Calculations on the (11-20) surface of MgScPd4Sn2 in R-3m (9.1 Å film) with r²SCAN yield a surface energy σ of 1.07 J/m^2.
Calculations on the (11-20) surface of Fe2Ni5 in R-3m (6.1 Å thick layer) with EAM (force field) yield a surface energy σ of 1.96 J/m^2.
With mBEEF, we obtain for Re substituting for In in rock-salt InAs in Fm-3m (1 in 16) (remark: doubtful: it includes the strain energy of another functional's geometry) a substitution energy of 1.03 eV.
Calculations on the (110) surface of Ra2LuMoO6 in Fm-3m (8.9 Å thick layer) with r²SCAN yield an average distance from each atom to its closest neighbor of 2.147 angstrom, a distance between the top and bottom atomic planes of the slab of 8.444 angstrom and a minimum atomic pair distance r_min of 1.776 angstrom.
Calculations on the (010) surface of HNiOCl in R3m (9.7 Å thick layer) with GGA-PBEsol yield a surface energy σ of 0.40 J/m^2.
Calculations on Sb substituting for Si in Co2HfSi2 in I4/mmm (1 in 10) with rVV10 yield a density of states within about 0.4 eV of the Fermi energy of 0.599 states/eV per atom.
Calculations on the (001) surface of delta-NbNi3 (9.0 Å thick layer) with r²SCAN yield a surface energy σ of 2.63 J/m^2.
Calculations on the (110) surface of TaSi2C3 in Cmc2_1 (9.8 Å thick layer) with GGA-PBEsol yield a density of states within about 0.2 eV of the Fermi energy of 0.348 states/eV per atom.
Calculations on Se substituting for S (site 2 of 3) in Sr2Hf3S8 in C2/m (1 in 16) with M05-2X yield a calculated largest gap near EF of 4.943 eV and a calculated energy of the lowest unoccupied state relative to the highest occupied state of 4.943 eV.
Calculations on the (001) surface of BaTiO3 in C2/m (6.0 Å thick layer) with HSE yield an ionisation energy of 6.47 eV.
Calculations on As at the Nb position in monoclinic YNbO4 (1 of 4 replaced) with DFT-LDA (remark: doubtful: it includes the strain energy of another functional's geometry) yield a substitution energy of 5.49 eV.
Calculations on Br at the Cl position in EuFCl in P4/nmm (1 of 8 replaced) with GGA-PBEsol yield a net μ_spin per cell of 56 μB and a maximum site-projected spin moment of 6.793 μB.
Calculations on the (110) surface of TiPt2Cu in P4/mmm (4.6 Å film) with TM yield a work function of 4.74 eV.
Calculations on the (11-20) surface of Hf2CSn in R3m (4.9 Å thick layer) with GGA-PBEsol yield a surface energy σ of 2.27 J/m^2.
Calculations on InSb-IV in Cmcm with DFT-LDA yield a density of states within about 0.4 eV of the Fermi energy of 0.368 states/eV per atom.
With HSE, we obtain for Ca2RuAgO6 in R3 a calculated largest gap near EF of 1.125 eV, a calculated energy of the lowest unoccupied state relative to the highest occupied state of 1.125 eV and a maximum site-projected spin moment of 1.553 μB.